When the gas-phase reaction Pt(acac)2 → Pt(acac) + acac (acac: acetylacetonato) is calculated with CCSD(T)//PBE0-D3(BJ) (remark: not checked against measurements), the bond dissociation enthalpy at 298 K is 469.5 kJ/mol. We ran ωB97M(2)//PBE0-D3(BJ) on the gas-phase reaction GeMe3(NSi2H6) → GeMe3 + NSi2H6 (NSi2H6: disilylamido) (remark: not checked against measurements) and found that its bond dissociation enthalpy at 298 K is 418.0 kJ/mol. When the gas-phase reaction TaCl3(NMe2)2 → TaCl2(NMe2)2 + Cl is calculated with r2SCAN-D4//PBE0-D3(BJ), the bond dissociation enthalpy at 298 K is 382.7 kJ/mol. When the gas-phase reaction SnCl3(NHiPr) → SnCl3 + NHiPr is calculated with r2SCAN-D4//PBE0-D3(BJ) (remark: not checked against measurements), the bond dissociation enthalpy at 298 K is 251.0 kJ/mol. When the gas-phase reaction Ru(CO)4(NMe3) → Ru(CO)3(NMe3) + CO is calculated with ωB97M-V//PBE0-D3(BJ) (remark: this method missed its lab check), the bond dissociation enthalpy at 298 K is 111.8 kJ/mol, the Gibbs energy of reaction at 298 K and 1 bar is 62 kJ/mol, the Gibbs energy of reaction at 500 K and 1 bar is 27 kJ/mol and the Gibbs energy of reaction at 700 K and 1 bar is -8 kJ/mol. When the gas-phase reaction TaO(NMe2)3 → TaO(NMe2)2 + NMe2 is calculated with ωB97M-V//PBE0-D3(BJ) (remark: not checked against measurements), the bond dissociation enthalpy at 298 K is 379.1 kJ/mol, the Gibbs energy of reaction at 298 K and 1 bar is 321 kJ/mol, the Gibbs energy of reaction at 500 K and 1 bar is 280 kJ/mol and the Gibbs energy of reaction at 700 K and 1 bar is 241 kJ/mol. We ran ωB97M-V//PBE0-D3(BJ) on the gas-phase reaction GeFCl3 → GeCl3 + F and found that its bond dissociation enthalpy at 298 K is 493.7 kJ/mol, its Gibbs energy of reaction at 298 K and 1 bar is 450 kJ/mol, its Gibbs energy of reaction at 500 K and 1 bar is 421 kJ/mol and its Gibbs energy of reaction at 700 K and 1 bar is 391 kJ/mol. When the gas-phase reaction Cr(CO)5(py) → Cr(CO)5 + pyridine (py: pyridine) is calculated with CCSD(T)//PBE0-D3(BJ), the bond dissociation enthalpy at 298 K is 150.5 kJ/mol. We ran ωB97M(2)//PBE0-D3(BJ) on the gas-phase reaction Ti(CF3)(NMe2)3 → Ti(NMe2)3 + CF3 and found that its bond dissociation enthalpy at 298 K is 317.5 kJ/mol. We ran ωB97M(2)//PBE0-D3(BJ) on the gas-phase reaction Zr(NMe2)3(OiPr) → Zr(NMe2)3 + OiPr (remark: not checked against measurements) and found that its bond dissociation enthalpy at 298 K is 494.8 kJ/mol. We ran ωB97M(2)//PBE0-D3(BJ) on the gas-phase reaction HfEt3 → HfEt2 + Et (remark: not checked against measurements) and found that its bond dissociation enthalpy at 298 K is 279.6 kJ/mol. We ran ωB97M-V//PBE0-D3(BJ) on the gas-phase reaction SbMe2(NCO) → SbMe2 + NCO (remark: not checked against measurements) and found that its bond dissociation enthalpy at 298 K is 339.6 kJ/mol, its Gibbs energy of reaction at 298 K and 1 bar is 293 kJ/mol, its Gibbs energy of reaction at 500 K and 1 bar is 259 kJ/mol and its Gibbs energy of reaction at 700 K and 1 bar is 226 kJ/mol. When the gas-phase reaction WCl5(AsH3) → WCl5 + AsH3 is calculated with PBE0-D3(BJ) (remark: this method missed its lab check; spin-orbit coupling is treated only roughly), the bond dissociation enthalpy at 298 K is 53.8 kJ/mol and the reaction entropy at 298 K and 1 bar is 139 J/(mol K). When the gas-phase reaction B(NEt2)3 → B(NEt2)2 + NEt2 is calculated with r2SCAN-D4//PBE0-D3(BJ) (remark: not checked against measurements), the bond dissociation enthalpy at 298 K is 409.5 kJ/mol. We ran ωB97M(2)//PBE0-D3(BJ) on the gas-phase reaction Ni(MeCp)(allyl) → Ni(allyl) + MeCp (remark: not checked against measurements; far from the other functionals) and found that its bond dissociation enthalpy at 298 K is 479.7 kJ/mol. We ran CCSD(T)//PBE0-D3(BJ) on the gas-phase reaction SiCl(OiPr)3 → SiCl(OiPr)2 + OiPr (remark: not checked against measurements) and found that its bond dissociation enthalpy at 298 K is 529.1 kJ/mol. When the gas-phase reaction SiMe3Br → SiMe2Br + Me is calculated with PBE0-D3(BJ), the bond dissociation enthalpy at 298 K is 371.6 kJ/mol and the reaction entropy at 298 K and 1 bar is 173 J/(mol K). When the gas-phase reaction SnCl2 → SnCl + Cl is calculated with PBE0-D3(BJ) (remark: spin-orbit coupling is treated only roughly), the bond dissociation enthalpy at 298 K is 379.8 kJ/mol and the reaction entropy at 298 K and 1 bar is 113 J/(mol K). We ran PBE0-D3(BJ) on the gas-phase reaction Ru(thd)2(CO)2 → Ru(thd)2(CO) + CO (thd: 2,2,6,6-tetramethyl-3,5-heptanedionato) (remark: this method missed its lab check) and found that its bond dissociation enthalpy at 298 K is 179.4 kJ/mol and its reaction entropy at 298 K and 1 bar is 155 J/(mol K). We ran CCSD(T)//PBE0-D3(BJ) on the gas-phase reaction SnF4(NCMe) → SnF4 + MeCN (NCMe: acetonitrile) (remark: not checked against measurements) and found that its bond dissociation enthalpy at 298 K is 69.9 kJ/mol. We ran r2SCAN-D4//PBE0-D3(BJ) on the gas-phase reaction Hf(nBu)(NMe2)3 → Hf(NMe2)3 + nBu (remark: not checked against measurements) and found that its bond dissociation enthalpy at 298 K is 287.5 kJ/mol. We ran ωB97M(2)//PBE0-D3(BJ) on the gas-phase reaction BF3(SMe2) → BF3 + Me2S (remark: this method missed its lab check) and found that its bond dissociation enthalpy at 298 K is 39.1 kJ/mol. We ran PBE0-D3(BJ) on the gas-phase reaction Bi(iPr)3 → Bi(iPr)2 + iPr (remark: not checked against measurements) and found that its bond dissociation enthalpy at 298 K is 177.3 kJ/mol and its reaction entropy at 298 K and 1 bar is 200 J/(mol K). We ran ωB97M-V//PBE0-D3(BJ) on the gas-phase reaction BH3(NHMe2) → BH3 + HNMe2 (remark: this method missed its lab check) and found that its bond dissociation enthalpy at 298 K is 152.0 kJ/mol, its Gibbs energy of reaction at 298 K and 1 bar is 106 kJ/mol, its Gibbs energy of reaction at 500 K and 1 bar is 74 kJ/mol and its Gibbs energy of reaction at 700 K and 1 bar is 43 kJ/mol. When the gas-phase reaction SiH3(NMe2) → SiH3 + NMe2 is calculated with CCSD(T)//PBE0-D3(BJ) (remark: not checked against measurements), the bond dissociation enthalpy at 298 K is 375.2 kJ/mol. We ran r2SCAN-D4//PBE0-D3(BJ) on the gas-phase reaction GaH2(NH2) → GaH(NH2) + H (remark: not checked against measurements) and found that its bond dissociation enthalpy at 298 K is 333.1 kJ/mol. We ran CCSD(T)//PBE0-D3(BJ) on the gas-phase reaction Te(iPr)Cl → TeCl + iPr (remark: spin-orbit coupling is treated only roughly) and found that its bond dissociation enthalpy at 298 K is 214.9 kJ/mol. When the gas-phase reaction ReBr(CO)5 → Re(CO)5 + Br is calculated with ωB97M-V//PBE0-D3(BJ), the bond dissociation enthalpy at 298 K is 307.9 kJ/mol, the Gibbs energy of reaction at 298 K and 1 bar is 267 kJ/mol, the Gibbs energy of reaction at 500 K and 1 bar is 238 kJ/mol and the Gibbs energy of reaction at 700 K and 1 bar is 208 kJ/mol. We ran ωB97M(2)//PBE0-D3(BJ) on the gas-phase reaction PCl2(NiPr2) → PCl2 + NiPr2 (remark: not checked against measurements) and found that its bond dissociation enthalpy at 298 K is 309.6 kJ/mol. We ran PBE0-D3(BJ) on the gas-phase reaction MoO2(acac)2 → MoO2(acac) + acac (acac: acetylacetonato) (remark: not checked against measurements) and found that its bond dissociation enthalpy at 298 K is 296.7 kJ/mol and its reaction entropy at 298 K and 1 bar is 218 J/(mol K). We ran ωB97M(2)//PBE0-D3(BJ) on the gas-phase reaction SnMe3(NCO) → SnMe3 + NCO (remark: not checked against measurements) and found that its bond dissociation enthalpy at 298 K is 414.6 kJ/mol. When the gas-phase reaction HfCp2H2 → HfCp2H + H is calculated with r2SCAN-D4//PBE0-D3(BJ) (remark: not checked against measurements), the bond dissociation enthalpy at 298 K is 301.5 kJ/mol.